DFT results

[HSE06+BSE] SO2Cl2 (Fdd2): binding energy of the lowest direct exciton = 3.132 eV, energy of the lowest bright exciton = 4.649 eV, refractive index at 589 nm with excitons = 1.708
[HSE06+BSE] BaAl2S4 (I422): binding energy of the lowest direct exciton = 0.458 eV, energy of the lowest bright exciton = 4.526 eV, refractive index at 589 nm with excitons = 2.216
[G0W0+BSE] C10H16N2O2 (P-1), at 0.5 GPa: binding energy of the lowest direct exciton = 1.348 eV, energy of the lowest bright exciton = 3.903 eV, refractive index at 589 nm with excitons = 1.761
[HSE06+BSE] Li3VO4 (P2/c), -3% uniaxial strain along [010]: binding energy of the lowest direct exciton = 1.145 eV, energy of the lowest bright exciton = 2.748 eV, refractive index at 589 nm with excitons = 2.299
[HSE06+BSE] Rb2LiBiF6 (Fm-3m): binding energy of the lowest direct exciton = 1.876 eV, energy of the lowest bright exciton = 4.833 eV, refractive index at 589 nm with excitons = 1.669
[G0W0+BSE] cubic perovskite RbCaH3, +2.4% biaxial strain in the (001) plane, other dimensions held: binding energy of the lowest direct exciton = 0.709 eV, energy of the lowest bright exciton = 5.156 eV, refractive index at 589 nm with excitons = 1.814
[HSE06+BSE] CH4 (I-43m), at 0.5 GPa: binding energy of the lowest direct exciton = 1.815 eV, energy of the lowest bright exciton = 7.776 eV, refractive index at 589 nm with excitons = 1.555
[HSE06+BSE] MgZn2Cl6 (C2/m), -2.25% biaxial strain in the (001) plane: binding energy of the lowest direct exciton = 1.011 eV, refractive index at 589 nm with excitons = 1.968
[HSE06+BSE] Al2TiO5 (Pnnm): binding energy of the lowest direct exciton = 1.270 eV, energy of the lowest bright exciton = 4.444 eV, refractive index at 589 nm with excitons = 1.899; vs expt.: Al2TiO5 (Cmcm): refractive index 2.06 (at 589 nm, greatest principal value)
[HSE06+BSE] C5H5FBrN (P21/m), at 3 GPa: binding energy of the lowest direct exciton = 0.781 eV, energy of the lowest bright exciton = 2.758 eV, refractive index at 589 nm with excitons = 2.103
[HSE06+BSE] Ne (Im-3m): binding energy of the lowest direct exciton = 3.939 eV, energy of the lowest bright exciton = 10.75 eV, refractive index at 589 nm with excitons = 1.163; vs expt.: Ne (solid, Fm-3m): exciton binding energy 4.1 eV (single crystal, n=1 Frenkel exciton)
[HSE06+BSE] In2VAsO8 (I-4): binding energy of the lowest direct exciton = 1.077 eV, reflectance at 589 nm = 14.30 %, refractive index at 589 nm = 2.216
[HSE06+BSE] C6H11NO5 (P1), +1% uniaxial strain along [010]: binding energy of the lowest direct exciton = 3.198 eV, refractive index at 589 nm with excitons = 1.655
[HSE06+BSE] LaFCl2 (R3m), at 4 GPa (remark: doubtful): binding energy of the lowest direct exciton = 1.049 eV, energy of the lowest bright exciton = 4.801 eV, refractive index at 589 nm with excitons = 1.955
[HSE06+BSE] LuTaO4 (Cmc2_1) (remark: doubtful): binding energy of the lowest direct exciton = 0.531 eV, energy of the lowest bright exciton = 4.896 eV, refractive index at 589 nm with excitons = 2.203
[HSE06+BSE] H8TiN2F6 (P-3m1): binding energy of the lowest direct exciton = 3.500 eV, energy of the lowest bright exciton = 4.779 eV, onset of strong absorption (10 per μm) = 4.717 eV, reflectance at 589 nm = 5.340 %, refractive index at 589 nm = 1.601
[G0W0+BSE] Li8SnGeO8 (Amm2), +3% shear strain between [010] and [001]: binding energy of the lowest direct exciton = 1.050 eV, energy of the lowest bright exciton = 5.040 eV, onset of strong absorption (10 per μm) = 4.914 eV, reflectance at 589 nm = 7.849 %, refractive index at 589 nm = 1.778
[HSE06+BSE] Li4HF3 (Pm-3m), -0.75% uniaxial strain along [111]: binding energy of the lowest direct exciton = 1.668 eV, energy of the lowest bright exciton = 6.994 eV, refractive index at 589 nm with excitons = 1.597
[HSE06+BSE] NaGaCl3Br (Cm), Cm order with 44% unlike pairs: binding energy of the lowest direct exciton = 1.624 eV, energy of the lowest bright exciton = 4.175 eV, refractive index at 589 nm with excitons = 1.833
[HSE06+BSE] GaAl3BN5 (R3m): binding energy of the lowest direct exciton = 0.399 eV, energy of the lowest bright exciton = 4.029 eV, refractive index at 589 nm with excitons = 2.181
[HSE06+BSE] reidite (ZrSiO4), +0.75% biaxial strain in the (110) plane: binding energy of the lowest direct exciton = 0.791 eV, energy of the lowest bright exciton = 5.305 eV, refractive index at 589 nm with excitons = 2.116; vs expt.: unstrained ZrSiO4 (zircon, I41/amd): refractive index 1.96 (at 589 nm, average over directions)
[HSE06+BSE] PF3 (P6_3), at 1 GPa: binding energy of the lowest direct exciton = 2.428 eV, energy of the lowest bright exciton = 5.085 eV, refractive index at 589 nm with excitons = 1.590
[G0W0+BSE] KPH (P1), +3% uniaxial strain along [100]: binding energy of the lowest direct exciton = 0.924 eV, energy of the lowest bright exciton = 2.976 eV, refractive index at 589 nm with excitons = 1.991
[HSE06+BSE] LuAsO4 (P4/nbm) (remark: doubtful): binding energy of the lowest direct exciton = 0.686 eV, energy of the lowest bright exciton = 4.383 eV, refractive index at 589 nm with excitons = 2.033